Simulation summary

Formula	Symmetry	Method	Remark	Energy relative to the Ima2 structure [meV/atom]
ZnGeN2	P3m1, trigonal	PET-OMAD-S (machine-learned potential)	-	-262.7
stishovite (SiO2)	P4_2/mnm, tetragonal	LAK	doubtful: it includes the strain energy of another functional's geometry	189.7
β-quartz GeO2	-	DFT-PBE	doubtful: it includes the strain energy of another functional's geometry	58.59
Ba2In2O5	Pmm2, orthorhombic	DFT-PBEsol	-	56.32
orthorhombic ZnSnN2	Pna2_1, orthorhombic	DFT (LDA)	-	-466.6